Simulation summary

DFT (LDA) gives layered hexagonal Al$_{0.67}$Sc$_{0.33}$N alloyed with Y (16.7% of the cation sublattice), flat layers imposed (on a wurtzite-phase (0001) template at 0% epitaxial strain, single quasirandom Al$_{24}$Sc$_{16}$Y$_{8}$N$_{48}$ supercell) (remark: not checked against measurements) a total energy relative to the wurtzite-structure film of 123.9 meV per formula unit.
DFT (LDA) predicts that layered hexagonal (held flat) GaN with In on 16.7% of the cation sites (clamped to the wurtzite phase's (0001) plane at -3% biaxial strain, one quasi-random Ga40In8N48 cell) (remark: not checked against measurements) has a total energy relative to the wurtzite-structure film of 664.8 meV per formula unit.
DFT (r2SCAN) gives (Mg, Zr) co-doped layered hexagonal AlN with 8.33% Mg and 8.33% Zr on the cation sites, layers held flat (on a wurtzite-phase (0001) template at +1% epitaxial strain, single quasirandom Al$_{40}$Mg$_{4}$Zr$_{4}$N$_{48}$ supercell) (remark: not checked against measurements) a total energy relative to the wurtzite-structure film of 262.5 meV per formula unit.
DFT (r2SCAN) predicts that layered hexagonal (held flat) AlN with Mg on 8.33% of the cation sites and Ti on 8.33% of the cation sites (clamped to the wurtzite phase's (0001) plane at -2% biaxial strain, one quasi-random Al40Mg4Ti4N48 cell) (remark: not checked against measurements) has a total energy relative to the wurtzite-structure film of 481.2 meV per formula unit.